{"formula": "Ir3Co", "sg": "I4/mmm", "case": "(100) surface, 5.6 Å film", "xc": "PET-OMat-S (machine-learned potential)", "specific surface energy [J/m2]": 2.8}
{"formula": "Si8Ta6TiZr3", "sg": "P1, triclinic", "xc": "HSE06", "computed band-gap energy [eV]": 0.0}
{"formula": "C2Hf3Sb", "sg": "P63/mmc, hexagonal", "case": "neutral antimony-on-hafnium antisite defect (Sb(Hf)) (3-fold site), cell size N_atoms = 48", "xc": "r²SCAN+D3(BJ)+SOC", "near-Fermi-level density of states (DOS, window half-width ≈ 0.4 eV) [states/eV per atom]": 0.325}
{"formula": "(110)-oriented MnNiSn surface", "sg": "F-43m, cubic", "case": "d_slab = 6.1 Å", "xc": "PBEsol+DMFT", "largest paramagnetic-state d-shell local moment at long times [μB]": 3.830, "max. instantaneous d moment [μB]": 3.918}
{"formula": "MoPdPt", "sg": "Imm2, orthorhombic", "xc": "HSE06", "remark": "doubtful: it includes the strain energy of another functional's geometry", "E_f [eV per atom]": -0.3}
{"formula": "CHf4N6Ti3", "sg": "R3m, rhombohedral", "case": "substitutional sulfur on the nitrogen site (S(N)) (site 2 of 6), 16.7% S-doped", "xc": "v2-sregTM", "near-Fermi-level density of states (DOS, window half-width ≈ 0.4 eV) [states/eV per atom]": 0.380}
{"formula": "LuO4Ta", "sg": "P21/c, monoclinic", "case": "neutral vacancy on the lutetium sublattice (V(Lu)), pure-element reservoirs, 48-atom supercell", "xc": "HSE06", "defect formation enthalpy ΔH_f [eV]": 14.8}
{"formula": "AuIn2Pd", "sg": "P4/mmm, tetragonal", "case": "substitutional platinum on the palladium site (Pt(Pd)), substituted fraction x = 1/8", "xc": "r²SCAN+rVV10", "substitution energy [eV]": 0.2}